Within DFT-r2SCAN, Ta₃In₂C₂ (space group P3̄m1) is found to have a magnetic moment per atom of 0.00 μB per atom.

A (011) slab of MnP-type IrSi was studied in DFT-r2SCAN, where its r2SCAN energy change on adsorption of CH₄ without dissociation equals -0.06 eV.

Within r2SCAN+rVV10, In₂AlN₃ (space group Imm2) is found to have an atomic volume of 13.6 Å^3/atom.

Ca₂WTeO₈ (space group P2) was studied in a fit to the RPA's screening (on r2SCAN's bands), where its inverse screening radius equals 1.41 Å⁻¹.

Within DFT-HSE06, CsLiMg₂Te₃ (space group P222₁) is found to have a theoretical direct gap E_g^dir of 2.99 eV and a theoretical electronic band gap E_g with SOC included of 2.81 eV.

Within DFT-r2SCAN, ZrRe4Ge2 (space group P42/mnm) is found to have a magnetic moment per atom of 0.00 μB per atom.

Pr₃Al₃V₂O₁₂ (space group Ia3̄d) was studied in DFT-r2SCAN, where its atomic volume equals 12.2 Å^3/atom.

Within r2SCAN+rVV10, MnIn18Ga17As35Se (space group Pm) is found to have a heat of formation of -0.38 eV/atom.

Within DFT-HSE06, CIPS (CuInP₂S₆) is found to have a theoretical direct gap E_g^dir of 2.66 eV and a theoretical electronic band gap E_g with SOC included of 2.61 eV.

PtInTe (space group R3̄m) was studied in r2SCAN+rVV10, where its ρ equals 9.91 g/cm³, its E_hull (compound itself excluded from the hull) equals 112 meV per atom, its cohesive energy equals 4.19 eV/atom and its D(E_F) equals 0.34 per eV per atom.

Within DFT-r2SCAN, Cs3Al11O18 (space group P-3m1) is found to have an atomic volume of 12.4 Å^3/atom.

Ti₃Mo₂Tc₂ (space group R3̄m) was studied in DFT-r2SCAN, where its incompressibility equals 210 GPa.

YRu₅Al₇ (space group Imm2) was studied in DFT-PBEsol, where its ρ equals 6.49 g/cm³, its E_hull (compound itself excluded from the hull) equals 173 meV per atom and its D(E_F) equals 0.80 per eV per atom.

Within r2SCAN+rVV10, a (100) slab of IrOsSbTeSeS (space group Pc) is found to have a γ_surf of 1.34 J/m^2.

The (010) surface of KSrRh4As4 (space group Cmmm) was studied in DFT-r2SCAN, where its C adsorption energy (r2SCAN) equals 3.73 eV.

A (0001) slab of MnPd₆Pb (space group R3̄m) was studied in DFT-r2SCAN, where its r2SCAN energy change on adsorption of H₂S without dissociation equals -0.44 eV.